First-principles data

Formula, Symmetry, Functional, E_g (r2SCAN+SOC) [eV]
monoclinic C₂H₈BiGeNS₄, "P2₁, No. 4", r²SCAN + spin-orbit coupling, 1.95
monoclinic Sr₂Si₂Se₅, "P2₁/c, No. 14", r²SCAN + spin-orbit coupling, 2.36
orthorhombic Lu(CO₃)(OH), "P2₁2₁2₁, No. 19", r²SCAN + spin-orbit coupling, 5.92
monoclinic C₂H₈NBr, "P2₁/m, No. 11", r²SCAN + spin-orbit coupling, 5.47